r2SCAN gives LaHfSbO6 (P312) a mean atomic volume of 14 Å3/atom.